Calculated properties

According to unimolecular rate theory on ωB97M(2)//PBE0-D3(BJ), gaseous Al(CH3)I2 (10 Pa in 100 Pa of N2) (remark: the same calculation in ωB97M-V missed its lab check on main-group rates) has a log10 of an upper bound on the total one-step unimolecular decomposition rate in s⁻¹ (100 °C) of -29.7.